DFT results

AuLuCaTe3 in P21/m by r2SCAN+rVV10 → Lu 5d orbital occupancy per atom 2.1, Lu 4f orbital occupancy per atom 14, barycentre of the filled part of the Lu 4f band referenced to the valence band edge E_v -5.52 eV, Au 5d orbital occupancy per atom 9.8, barycentre of the filled part of the Au 5d band referenced to the valence band edge E_v -4.50 eV, Te 5s orbital occupancy per atom 1.8
TlPbSbCl6 in P-31c by HSE06 → calculated smallest direct band-gap energy E_g,dir 3.25 eV, calculated energy gap including spin-orbit interaction 2.98 eV, calculated smallest direct gap including spin–orbit coupling (SOC) 2.98 eV